formula & theory & remark & 0 K thermochemical limit for the reaction [eV] \\
\hline
gas-phase ion-pair formation e⁻ + Ir(EtCp)(C2H4)2 → Ir(C2H4)2⁺ + EtCp⁻ + e⁻ & r2SCAN-D4//ωB97X-D3(BJ) & not checked against measurements; a ground state's spin is unsure & 9.48 \\
the gas-phase dissociative ionization e⁻ + P(CF3)3 → P(CF3)2⁺ (rearranged) + CF3 + 2 e⁻ & ωB97M-V//ωB97X-D3(BJ) & not checked against measurements & 11.49 \\
gas-phase electron-impact dissociative ionization e + InCl2(OSiH3) → InCl2⁺ + SiH3O + 2e & PBE0-D3(BJ)//ωB97X-D3(BJ) & not checked against measurements & 11.60 \\
electron-attachment-induced fragmentation of vapor-phase IrO2Br into IrOBr⁻ and neutral O & B2GP-PLYP-D3(BJ)//ωB97X-D3(BJ) & not checked against measurements; a ground state's spin is unsure; spin-contaminated & 2.79 \\